Formula & Space group & Case & experiment & Method & Result \\
\hline
InSbO$_4$ (indium antimonate) & P2/c & no spin & InSbO4 (tetragonal, P42/mnm): density 6.89 g/cm³ (calculated from lattice parameters) & r²SCAN & density 6.89 g/cc; cohesive energy (E$_{coh}$) 4.43 eV per atom \\
Ca2SnSe4 & Pnma & - & - & r²SCAN & density 4.00 g/cc; E$_{hull}$ (compound itself excluded from the hull) 14 meV atom⁻¹; cohesive energy (E$_{coh}$) 4.00 eV per atom \\
La$_8$MnIr$_{24}$Ga$_{15}$ & Cmm2 & no spin & - & r²SCAN & density 13.43 g/cc; cohesive energy (E$_{coh}$) 5.88 eV per atom; D(E$_F$) 0.568 per eV per atom \\
La$_8$Hf$_{15}$FeIr$_{16}$ & P$\bar{4}$m2 & - & - & PBEsol & density 13.30 g/cc; E$_{hull}$ (compound itself excluded from the hull) 42 meV atom⁻¹; D(E$_F$) 0.80 per eV per atom \\
Ca$_2$PN$_3$ & Cmce & - & - & r²SCAN & density 3.38 g/cc; E$_{hull}$ (compound itself excluded from the hull) -228 meV atom⁻¹; cohesive energy (E$_{coh}$) 4.98 eV per atom \\
Cd$_5$OS$_4$ & I$\bar{4}$ & - & - & r2SCAN+rVV10 & density 5.13 g/cc; E$_{hull}$ (compound itself excluded from the hull) 44 meV atom⁻¹; cohesive energy (E$_{coh}$) 3.03 eV per atom \\
Ti$_5$Sb$_3$N & P6$_3$/mcm & - & - & r²SCAN & density 6.82 g/cc; E$_{hull}$ (compound itself excluded from the hull) 49 meV atom⁻¹; cohesive energy (E$_{coh}$) 4.82 eV per atom; D(E$_F$) 0.69 per eV per atom \\
Hg$_7$Cd$_8$PtSe$_8$S$_8$ & P1 & - & - & r2SCAN+rVV10 & density 6.64 g/cc; E$_{hull}$ (compound itself excluded from the hull) 97 meV atom⁻¹; cohesive energy (E$_{coh}$) 2.57 eV per atom \\
gamma-TiCu & P4/nmm & - & TiCu (amorphous): density 6.25 g/cm³ & r²SCAN & density 6.56 g/cc; E$_{hull}$ (compound itself excluded from the hull) -10 meV atom⁻¹; cohesive energy (E$_{coh}$) 4.43 eV per atom; D(E$_F$) 0.58 per eV per atom \\
Ca$_4$Al$_2$N & I4$_1$/amd & - & - & r²SCAN & density 2.27 g/cc; E$_{hull}$ (compound itself excluded from the hull) -3 meV atom⁻¹; cohesive energy (E$_{coh}$) 3.48 eV per atom; D(E$_F$) 0.27 per eV per atom \\
MgV2O6 & P-1 & - & - & r²SCAN & density 3.66 g/cc; E$_{hull}$ (compound itself excluded from the hull) 17 meV atom⁻¹; cohesive energy (E$_{coh}$) 5.78 eV per atom \\
1T-iridium ditelluride & - & - & density 10.3 g/cm³ (X-ray density) & r2SCAN+rVV10 & density 10.17 g/cc; cohesive energy (E$_{coh}$) 4.51 eV per atom; D(E$_F$) 0.566 per eV per atom \\
CuNbO3F & P-1 & - & - & r2SCAN+U & density 4.95 g/cc; E$_{hull}$ (compound itself excluded from the hull) 13 meV atom⁻¹ \\
Cu$_7$AuIn$_8$Te$_{16}$ & I$\bar{4}$ & - & - & HSEsol & density 6.28 g/cc; E$_{hull}$ (compound itself excluded from the hull) 0 meV atom⁻¹ \\
hcp hafnium metal & P6$_3$/mmc & - & density 13.3 g/cm³ (hcp, 298 K) & PBEsol & density 13.72 g/cc; E$_{hull}$ (compound itself excluded from the hull) 0 meV atom⁻¹; D(E$_F$) 0.72 per eV per atom \\
Gd$_7$LuNb$_8$O$_{32}$ & C2 & - & - & r²SCAN & density 6.95 g/cc; E$_{hull}$ (compound itself excluded from the hull) 1 meV atom⁻¹; cohesive energy (E$_{coh}$) 7.06 eV per atom \\
MgZr$_8$ & Cmcm & - & - & PBEsol & density 6.25 g/cc; E$_{hull}$ (compound itself excluded from the hull) 38 meV atom⁻¹; D(E$_F$) 0.90 per eV per atom \\
Ti$_{15}$NbN$_{16}$ & Im$\bar{3}$m & - & - & r²SCAN & density 5.62 g/cc; E$_{hull}$ (compound itself excluded from the hull) 13 meV atom⁻¹; cohesive energy (E$_{coh}$) 6.68 eV per atom; D(E$_F$) 0.35 per eV per atom \\
HfIr$_3$ & Pm$\bar{3}$m & - & - & r²SCAN & density 20.52 g/cc; E$_{hull}$ (compound itself excluded from the hull) -140 meV atom⁻¹; cohesive energy (E$_{coh}$) 7.80 eV per atom; D(E$_F$) 0.65 per eV per atom \\
Pb$_{16}$CrTi$_{15}$O$_{48}$ & Fm$\bar{3}$m & - & - & PBEsol & density 8.40 g/cc; E$_{hull}$ (compound itself excluded from the hull) 22 meV atom⁻¹; D(E$_F$) 0.11 per eV per atom \\
Mg$_3$In & P6$_3$/mmc & - & - & r2SCAN+rVV10 & density 3.54 g/cc; E$_{hull}$ (compound itself excluded from the hull) -8 meV atom⁻¹; cohesive energy (E$_{coh}$) 2.13 eV per atom; D(E$_F$) 0.43 per eV per atom \\
SrAu$_2$Zn$_9$ & I4$_1$/amd & - & - & r²SCAN & density 8.86 g/cc; E$_{hull}$ (compound itself excluded from the hull) 14 meV atom⁻¹; cohesive energy (E$_{coh}$) 2.10 eV per atom; D(E$_F$) 0.31 per eV per atom \\
Na$_8$Tl$_7$Ni$_8$GeF$_{48}$ & C2 & - & - & HSE06 & density 4.95 g/cc; E$_{hull}$ (compound itself excluded from the hull) 47 meV atom⁻¹ \\
Ti$_{24}$Al$_6$BC$_{18}$ & P$\bar{6}$2m & no spin & - & r²SCAN & density 4.43 g/cc; cohesive energy (E$_{coh}$) 6.53 eV per atom; D(E$_F$) 0.21 per eV per atom \\